formula	space group	functional	remark	formation energy [eV/atom]	experiment
Rb2NbBr2I4	C2/m	SevenNet-0 (machine-learned potential)	-	-1.23	-
CaFe5	P6/mmm	DFT-LDA	doubtful: it includes the strain energy of another functional's geometry	0.34	-
Pd2InTe	P-6m2	MACE-MPA-0 (machine-learned potential)	-	-0.42	-
CoRuNi16	C2/m	MACE-MPA-0 (machine-learned potential)	-	0.02	-
ScCoTiSi2	C2/m	MS-B86bl	doubtful: it includes the strain energy of another functional's geometry	-0.74	-
Fe2V3CGe3	P6_3/mcm	GGA-PBE	-	-0.31	-
Zr4HfSiN2	P-6m2	GGA-PBEsol	-	-1.14	-
Mg3HgZn2S6	Cm	HSE	doubtful: it includes the strain energy of another functional's geometry	-1.11	-
CuGeS3	P2_1/m	MS0	doubtful: it includes the strain energy of another functional's geometry	-0.22	-
Ca3Mg3In2Ga	P-62m	r2SCAN+SOC	-	-0.42	-
MgZrPd2	Fm-3m	PET-MAD-S 1.6 (machine-learned potential)	-	-0.69	-
TaNb3Co2Si4	C2	HSE	-	-0.65	-
Zr4GaSiC2	P-6m2	GGA-PBEsol	-	-0.83	-
Si8H19AlCl2N2	P2_1	r2SCAN+D3(BJ)	-	-0.25	-
PuPd3C	Pm-3m	r²SCAN	-	-0.11	-
orthorhombic monobasic potassium phosphate	-	r²SCAN	-	-2.00	KH2PO4 (I-42d): formation enthalpy = -1568.3 kJ/mol (298 K)